| compound | symmetry | system | theory | remark | result |
|---|---|---|---|---|---|
| FeIr3Rh12 | P4/mmm | Ag substituting for Rh (site 1 of 5), 4.17% Ag | r²SCAN+rVV10 | - | density of states within about 0.4 eV of the Fermi energy 1.138 states/eV per atom; spin polarization near the Fermi level 1.62 %; net μ_spin per cell 8.589 Bohr magnetons; largest single-site spin moment (m_max) 3.424 Bohr magnetons |
| MgSc2Hf | P4/mmm | (110) surface, 9.0 Å thick film | DFT (PBEsol) | - | γ_surf 1.31 J/m2 |
| MgZr2N | R3m | (11-20) surface, 9.8 Å thick film | r²SCAN+rVV10 | - | γ_surf 1.85 J/m2 |
| IrSbTe | Pca21 | - | DFT (r2SCAN) | doubtful | hole effective mass mh* harmonically averaged over directions 0.292 m₀ |
| Mg4Zr4Pd3Pt5 | Cm | - | hybrid DFT (HSE06) | - | enthalpy of formation -0.99 eV/atom |
| Ba2PtCuZn6 | R-3m | - | PET-OMat-S (machine-learned potential) | - | C44 35.32 GPa; νH 0.306; longitudinal sound velocity vl (polycrystalline) 3.591 km/s; transverse wave speed cT in a polycrystalline solid 1.899 km/s; Debye temperature from elastic constants 223.4 K |
| LaZn2In | Pmma | (001) surface, 7.7 Å thick film | GAM | - | E_vac − EF 3.36 eV |
| PdAu2Cu4Sn5 | P3m1 | Pd_Sn (q = 0) (site 5 of 5), 36-site supercell | DFT (r2SCAN) | - | density of states within about 0.4 eV of the Fermi energy 0.391 states/eV per atom |
| Cd2Si2P3As | C2 | - | DFT (LDA) | - | calculated max. energy gap near EF 1.169 eV; calculated occupied-unoccupied gap 1.169 eV |
| Mg2AgGeTe4 | I-42m | Va_Ag (q = 0), 32-atom supercell, referenced to the pure elements | PET-MAD-S 1.6 (machine-learned potential) | - | E_f 0.07 eV |
| CaTi2O4 | Cmcm | Fe_Ca, substitution level 1/6 | HSE12 | - | net μ_spin per cell 4 Bohr magnetons; largest single-site spin moment (m_max) 3.608 Bohr magnetons |
| KCdBiCl6 | P312 | (11-20) surface, 13.8 Å thick film | AM05 | - | ionization potential 6.88 eV |
| MgCuP | P4/nmm | Si_P, dopant: Si, 12.5% | hybrid DFT (HSE06) | - | calculated occupied-unoccupied gap 0.000 eV |
| MgTa2O6 | P42/mnm | Au substituting for Ta, 1 in 8 | RS-DDH | - | calculated occupied-unoccupied gap 2.651 eV |
| Y6C3BrCl5 | Cm | - | r²SCAN+D3(BJ) | doubtful | hole effective mass mh* harmonically averaged over directions 1.255 m₀ |
| RbKPt2O4 | Amm2 | (010) surface, 11.8 Å thick film | DFT (r2SCAN) | - | γ_surf 0.20 J/m2 |
| Ta2NbWSi8 | P2/m | Nb_Ta (q = 0) (site 1 of 2), 24-site supercell | DFT (r2SCAN) | - | average outward breathing displacement of the defect's nearest neighbours 0.000 Å; maximum host-atom displacement 0.002 Å |
| MgHgZn3Te5 | R3m | - | hybrid DFT (HSE06) | - | calculated max. energy gap near EF 1.326 eV; calculated occupied-unoccupied gap 1.326 eV |
| Hf6Co4Cu5Au | Amm2 | - | DFT (PBEsol) | - | density of states within about 0.4 eV of the Fermi energy 0.731 states/eV per atom; mixing energy relative to Hf3Co2Au3 and Hf3Co2Cu3 in the P-62m structure -2.348 meV/atom |
| SiS2 | P42/nmc | - | r²SCAN+D3(BJ) | - | bulk modulus B 38 GPa |
| Hf2InTe4 | P2/m | In_Hf (q = 0) (site 2 of 2), 28-site supercell | DFT (r2SCAN) | - | average outward breathing displacement of the defect's nearest neighbours 0.099 Å; maximum host-atom displacement 0.136 Å |
| La2MnAu3Ge4 | P-4m2 | neutral Ge-on-Au antisite (4-fold site), 30-atom cell, from the pure elements | DFT (PBEsol) | - | E_f 1.13 eV |
| LiYbPb | P-6m2 | - | SOGGA | - | density of states within about 0.2 eV of the Fermi energy 0.371 states/eV per atom |
| barium sulfate | Pnma | (001) surface, 3.6 Å thick film | OFR2 | - | electron affinity χ 1.65 eV |